Simulation summary

[rev-vdW-DF2//r2SCAN+rVV10] α-cristobalite SiO2(101) with 4.9 single silanols per nm², reaction O-In(NMe2)2* + NH3 → O-In(NH2)(NMe2)* + HNMe2 (co-reactant's ligand exchange; following O-H* + In(NMe2)3 → O-In(NMe2)2* + HNMe2; the grafted In is bonded to one O and one OH of the surface), 1.63 nm² cell (remark: r2SCAN+rVV10 missed its lab check on barriers; a barrierless path may exist; a higher saddle may lie on the way; a lower path may exist; the path ends above the lowest product, and the step's own rise may be far lower; the saddle covers only a later part of the step; the starting surface has a lower form): effective barrier with desorption included (largest climb from any state to a later one along the reaction path) = 1.42 eV
[HSE06-D3(BJ)//r2SCAN+rVV10] β-Si₃N₄(0001) surface with 6.0 NH₂/nm² and 6.0 NH/nm², reaction N-H* + HfCl4 → N-HfCl3* + HCl (first ligand exchange), periodic surface cell, 1.50 nm² (remark: r2SCAN+rVV10 missed its lab check on barriers; a higher saddle may lie on the way; a lower path may exist; the path ends above the lowest product, and the step's own rise may be far lower): overall reaction barrier, maximum energy rise from any state to a subsequent state, including product desorption = 1.12 eV
[BEEF-vdW on rescaled rev-vdW-DF2 geometries] inward diffusion of O at the stepped Ru(10-15) surface, the most weakly bound atom of an adsorbed layer of 14.8 O atoms/nm² (15 per cell), with the others left on the surface, from its most stable site on the surface to that up to 2.15 Å deep (remark: not checked against measurements; the highest saddle may be that of a move along the surface): overall activation energy (no ZPE) = 2.12 eV
[r2SCAN+rVV10] AlN(10-10) surface passivated with one fluorine atom on every top-layer aluminum and one hydrogen atom on every top-layer nitrogen, etch step *Al + *NH2 + HBr(g) → *Al-Br + NH3(g) (HBr turning NH2 into NH3; once the site has reacted with 1 HBr), supercell cross-section 0.93 nm² (remark: not checked against measurements; a higher saddle may lie on the way; a lower path may exist; includes a rearrangement after desorption; includes the relief of any strain from the step before; the reference surface relaxed to a lower form; the saddle covers only a later part of the step): effective barrier (largest energy rise from an earlier to a later state along the pathway, including desorption) = 3.00 eV
[r2SCAN+rVV10] GaF₃(01-12) with a single GaF₃ unit added, ligand transfer F* + SiCl2(CH3)2 → Cl* + SiFCl(CH3)2, which hands Cl to the added Ga atom (originally bonded to 6 F), 2.01 nm^2 surface supercell (remark: this method missed its lab check on barriers; a bond has opened before the start, over an unknown barrier; a higher saddle may lie on the way; a more strongly bound state lies off this path; includes a rearrangement after desorption; the barrier may be largely the molecule's release from another site): overall activation energy with desorption included, taken as the largest climb from any state to a later one = 1.26 eV
[rev-vdW-DF2//r2SCAN+rVV10] hydroxylated monoclinic HfO₂ (-111) with terminal and bridging OH densities of 2.3 and 2.3 nm⁻² respectively, reaction O-H* + ZnCl2 → O-ZnCl* + HCl (first ligand exchange), slab area 1.31 nm² per cell (remark: r2SCAN+rVV10 missed its lab check on barriers; the path ends above the lowest product, and the step's own rise may be far lower): effective barrier with desorption included (largest climb from any state to a later one along the reaction path) = 2.63 eV
[rev-vdW-DF2] subsurface N migration toward the (100) surface of Rh, 6 N adatoms per cell (10.4 nm⁻²), the most weakly bound one resurfacing from its preferred site at most 2.15 Å deep to its preferred surface site while the rest remain adsorbed (remark: not checked against measurements; a whole plane shifted sideways, so it may depend on the slab's size; metastable, as a structure with one of the layer's atoms under the surface lies lower; a lower route may have been missed): overall activation energy (no ZPE) = 0.41 eV, ZPE(TS) − ZPE(IS) = -0.03 eV, ν0(300 °C) = 8.9e+12 s⁻¹
[rev-vdW-DF2//r2SCAN+rVV10] beta-PbF₂ (111), ligand transfer F* + SiHCl(CH3)2 → Cl* + SiHF(CH3)2, which hands Cl to a top Pb atom (originally bonded to 7 F), 1.35 nm^2 surface supercell (remark: r2SCAN+rVV10 missed its lab check on barriers; a more strongly bound state lies off this path): overall activation energy with desorption included, taken as the largest climb from any state to a later one = 0.60 eV
[ωB97M-V//r2SCAN+rVV10] hydroxylated hexagonal La2O3(0001), with 10.0 OH per nm², reaction O-La(iPrCp)2* + H2O → O-La(iPrCp)(OH)* + iPrCpH (co-reactant's ligand exchange; following O-H* + La(iPrCp)3 → O-La(iPrCp)2* + iPrCpH; the grafted La is bonded to one O and two OH of the surface), 1.20 nm² cell (remark: r2SCAN+rVV10 missed its lab check on barriers; the barrier may be largely the molecule's release from another site; the path ends above the lowest product, and the step's own rise may be far lower): overall reaction barrier, maximum energy rise from any state to a subsequent state, including product desorption = 1.75 eV
[r2SCAN+rVV10 on rescaled rev-vdW-DF2 geometries] H diffusion into the Ni/Si-terminated NiSi(010) surface, cell axes with b < a < c, weakest-bound atom of 10.4 H/nm² adsorbed (6 per cell), the other adatoms kept on the surface, from the most stable surface site into the most stable site within the top 2.15 Å (remark: not checked against measurements): overall activation energy (no ZPE) = 1.18 eV
[BEEF-vdW on rescaled rev-vdW-DF2 geometries] outward transport of sulfur atoms at the Mo₃Si (110) facet terminated by silicon, 1.5 S nm⁻², initial state: lowest-energy site 2.15–4.3 Å deep, final state: lowest-energy site ≤ 2.15 Å deep (remark: not checked against measurements; metastable, as a structure with a displaced host atom lies over 1 eV lower): overall activation energy (no ZPE) = 0.93 eV
[r2SCAN+rVV10] Ta(110) with 0.8×10¹⁴ F/cm² on its terrace, etch step *TaF2 + *F → TaF3(g) (the Ta is an adatom, and takes F from the terrace), 1.23 nm^2 surface supercell (remark: not checked against measurements; a structure isn't fully relaxed): overall activation energy with desorption included, taken as the largest climb from any state to a later one = 4.73 eV
[HSE06-D3(BJ)//r2SCAN+rVV10] otherwise H-covered Si(001)-2×1, reaction B2H6(g) → BH3* + BH3(g) (dissociative adsorption; one BH3 stays on the Si atom) at the two atoms of one dimer (bare Si and bare Ge), 2.36 nm² cell (remark: r2SCAN+rVV10 missed its lab check on barriers; a lower path may exist; no saddle was found; the path ends above the lowest product, and the step's own rise may be far lower): overall reaction barrier, maximum energy rise from any state to a subsequent state, including product desorption = 1.15 eV
[BEEF-vdW on rescaled rev-vdW-DF2 geometries] outward diffusion of F at the Si-terminated IrSi(011) surface, axes b < a < c, 1.3 F atoms/nm², from its most stable site 2.15 to 4.3 Å deep to that up to 2.15 Å deep (remark: not checked against measurements; a whole plane shifted sideways, so it may depend on the slab's size): overall activation energy (no ZPE) = 0.45 eV
[RPBE on rescaled rev-vdW-DF2 geometries] outward transport of fluorine atoms at the ScSi (010) facet terminated by scandium, axes c < a < b, 1.7 F atoms/nm², from its most stable site 2.15 to 4.3 Å deep to that up to 2.15 Å deep (remark: not checked against measurements): overall activation energy (no ZPE) = 1.67 eV
[BEEF-vdW on rescaled rev-vdW-DF2 geometries] outward B diffusion at the RhSi(011) surface (MnP structure, Si termination), b < a < c, B coverage 1.3 nm⁻², from the lowest-energy site at 2.15–4.3 Å depth to that at ≤ 2.15 Å (remark: not checked against measurements): overall activation energy (no ZPE) = 1.11 eV
[BEEF-vdW on rescaled rev-vdW-DF2 geometries] outward F transport at the C49-TiSi₂(021) surface terminated by Si, axes a < c < b, 1.2 F atoms/nm², from its most stable site up to 2.37 Å deep to that on the surface (remark: not checked against measurements; the real surface would probably be partly covered by its own adatoms; a host atom moved far off its site; metastable, as a structure with a displaced host atom lies lower): overall activation energy (no ZPE) = 0.27 eV
[RPBE//r2SCAN+rVV10] bare wurtzite ZnO(10-10), etch step *OH + *OH → *O + H2O(g) (H2O forming from OH and a neighbouring OH; once the site has reacted with 2 HBr), 1.34 nm² cell (remark: not checked against measurements; a higher saddle may lie on the way; includes a rearrangement after desorption; the initial surface may have a lower form): effective barrier (largest energy rise from an earlier to a later state along the pathway, including desorption) = 1.81 eV
[r2SCAN+rVV10 on rescaled rev-vdW-DF2 geometries] N out-diffusion at the stepped Mo(321) surface, weakest-bound of 3 N adatoms per supercell (5.4 atoms/nm²), from its preferred site 2.15 to 4.3 Å below the surface to its preferred subsurface site in the top 2.15 Å, others still adsorbed (remark: not checked against measurements; a whole plane shifted sideways, so it may depend on the slab's size): overall activation energy (no ZPE) = 1.21 eV
[HSE06-D3(BJ)//r2SCAN+rVV10] otherwise adsorbate-free GaN(10-10) surface, reaction GaCl3(g) + NH2* → NH(GaCl2)* + HCl(g) (exchange with a surface group; the two bonds swap partners) at a surface Ga atom, with an H-terminated N neighbour, 1.32 nm² supercell (remark: not checked against measurements; other bonds change too; the saddle covers only part of the step): overall reaction barrier, maximum energy rise from any state to a subsequent state, including product desorption = 3.31 eV
[r2SCAN+rVV10 on rescaled rev-vdW-DF2 geometries] S diffusion into the Al/Rh-terminated RhAl(110) surface, 1.3 S atoms/nm², from the most stable surface site to the most stable site 2.15–4.3 Å below the surface (remark: not checked against measurements; the saddle leads to a state with a displaced host atom): overall activation energy (no ZPE) = 6.92 eV
[rev-vdW-DF2] outward N diffusion at the Si-terminated (112) surface of tetragonal WSi₂, weakest-bound of 8 N adatoms per supercell (9.7 atoms/nm²), from its preferred site 2.15 to 4.3 Å below the surface to its preferred subsurface site in the top 2.15 Å, others still adsorbed (remark: not checked against measurements; the layer reconstructs the surface, and other reconstructions may be lower): overall activation energy (no ZPE) = 0.80 eV, ZPE(TS) − ZPE(IS) = -0.02 eV, ν0(300 °C) = 7.6e+12 s⁻¹
[BEEF-vdW on rescaled rev-vdW-DF2 geometries] N in-diffusion at the Al-terminated (110) surface of γ-TiAl, indices of the four-atom cell, 1.5 N atoms/nm², from its most stable site up to 2.15 Å deep to that 2.15 to 5 Å deep (remark: not checked against measurements): overall activation energy (no ZPE) = 2.33 eV
[BEEF-vdW on rescaled rev-vdW-DF2 geometries] outward S diffusion at TiSi(210) (Si/Ti termination), axes b < c < a, 1.0 S atoms/nm², from its most stable site up to 2.15 Å deep to that on the surface (remark: not checked against measurements; metastable, as a structure with a displaced host atom lies over 1 eV lower; the saddle leads to a state with a displaced host atom): overall activation energy (no ZPE) = 0.20 eV
[rev-vdW-DF2] inward nitrogen diffusion at Al₃Ta(110) (Al-terminated), most weakly bound N adatom at a coverage of 4.3 atoms/nm² (3 per cell), the rest remaining adsorbed, from its most stable surface site to its most stable subsurface site within 2.15 Å of the surface (remark: not checked against measurements): overall activation energy (no ZPE) = 1.18 eV, ZPE(TS) − ZPE(IS) = -0.03 eV, ν0(300 °C) = 8.3e+12 s⁻¹
[HSE06-D3(BJ)//r2SCAN+rVV10] hydroxylated α-Al2O3(0001), with 15.3 bridging OH per nm², reaction O-H* + MgCp2 → O-Mg(C5H5)* + CpH (first ligand exchange), 1.37 nm² cell (remark: r2SCAN+rVV10 missed its lab check on barriers; a higher saddle may lie on the way; the path ends above the lowest product, and the step's own rise may be far lower): overall reaction barrier, maximum energy rise from any state to a subsequent state, including product desorption = 1.09 eV
[HSE06-D3(BJ)//r2SCAN+rVV10] (0001) surface of LaF₃, ligand transfer F* + Al(CH3)3 → CH3* + AlF(CH3)2, which hands CH3 to a top La atom (originally bonded to 9 F; already with 1 CH3 in place of as many F), 1.33 nm^2 surface supercell (remark: r2SCAN+rVV10 missed its lab check on barriers; a higher saddle may lie on the way; a lower path may exist; the ligand ends on another atom): overall activation energy with desorption included, taken as the largest climb from any state to a later one = 2.38 eV
[BEEF-vdW on rescaled rev-vdW-DF2 geometries] diffusion of subsurface F toward the Al-terminated θ-CuAl₂(001) surface, 1.4 F nm⁻², initial state: lowest-energy site 2.15–5 Å deep, final state: lowest-energy site ≤ 2.15 Å deep (remark: not checked against measurements): overall activation energy (no ZPE) = 0.62 eV
[RPBE on rescaled rev-vdW-DF2 geometries] outward diffusion of B at the TiN(100) surface, 1.4 at./nm² of B, subsurface-to-surface migration between the most stable sites, starting depth up to 2.15 Å (remark: not checked against measurements; magnetic, but relaxed without spin; the highest saddle may be that of a move along the surface; the saddle leads to a state with a displaced host atom): overall activation energy (no ZPE) = 0.30 eV
[HSE06-D3(BJ)//r2SCAN+rVV10] five-coordinate site of ScF₃(100), ligand transfer F* + AlCl(CH3)2 → CH3* + AlFCl(CH3), which hands CH3 to a top Sc atom (originally bonded to 5 F; already with 2 CH3 in place of as many F), 1.62 nm^2 surface supercell (remark: r2SCAN+rVV10 missed its lab check on barriers; a lower path may exist; other bonds change too; the product has a lower form): overall activation energy with desorption included, taken as the largest climb from any state to a later one = 3.91 eV
[HSE06-D3(BJ)//r2SCAN+rVV10 with a ωB97M-V cluster correction] H-terminated 4H-SiC(0001) (one H per surface Si atom), etch step (*C)3Si• + IF5(g) → (*C)3SiF + IF4(g) (the dangling bond taking F from IF5), supercell cross-section 0.98 nm² (remark: r2SCAN+rVV10 missed its lab check on barriers; no saddle was found; on the hexagonally stacked one of this polytype's two terraces; semilocal DFT tends to lower or remove radicals' barriers): effective barrier (largest energy rise from an earlier to a later state along the pathway, including desorption) = 0.39 eV
[r2SCAN+rVV10 on rescaled rev-vdW-DF2 geometries] inward migration of H at the mixed Mo/Si-terminated (110) surface of tetragonal MoSi₂, 1.9 H nm⁻², initial state: lowest-energy site ≤ 2.15 Å deep, final state: lowest-energy site 2.15–4.3 Å deep (remark: not checked against measurements): overall activation energy (no ZPE) = 0.60 eV